DFT results

According to HSE06 hybrid DFT, ordered RbZnAs0.5P0.5 (space group P-3m1, #164) (2/2 superlattice) has a V/N of 28 Å^3/atom.
According to PET-MAD-S 1.6 (machine-learned potential), Li2Se2AsPS2 (space group Pm, #6) (3/3 superlattice) has a V/N of 20 Å^3/atom.
At the PET-OMAD-S (machine-learned potential) level, ordered Hf0.5Zr0.5TiGe (space group P4mm, #99) (1/1 superlattice) shows a V/N of 17 Å^3/atom.
At the MS0 level, Hf2OsAl3 (space group P63/mmc) shows a V/N of 17 Å^3/atom.